Computed values

interface between TiSb and Ga$_{2}$AsSb(110) | r2SCAN with HSE06 band edges (remark: this method failed its lab check) | n-type Schottky barrier height: -0.07 eV | p-type Schottky barrier height: 0.48 eV
amorphous Ge0.6Si0.4O2 on GaN | r2SCAN with hybrid band edges (remark: a learned potential made the glass; this method failed a lab check: barrier for electrons) | CBO (Ge$_{0.6}$Si$_{0.4}$O$_{2}$ relative to GaN): 1.755 eV